1. WMoRu in P4/nmm, on the lattice of NbMoRu: r2SCAN+SOC density of states within about 0.2 eV of the Fermi level 0.676 states/eV per atom
2. LiIn2PS2 in I-4m2: DFT-PBEsol hole mass (harmonic mean over directions) 0.360 m_e, shear modulus (Hill average) 21.01 GPa, Young's modulus (Hill average) 54.77 GPa, elastic constant C11 93.89 GPa, elastic constant C12 22.56 GPa